Simulation summary

- BaAgAuTe2 [Cmme]: GGA-PBEsol cell volume per atom 28.8 Å^3/atom
- W4GaInCu2O16 [#5]: HSE06 cell volume per atom 11.4 Å^3/atom
- Rh5IrW2 [#38]: r²SCAN cell volume per atom 14.1 Å^3/atom
- Mo5Sc [#65]: GGA-PBEsol cell volume per atom 15.8 Å^3/atom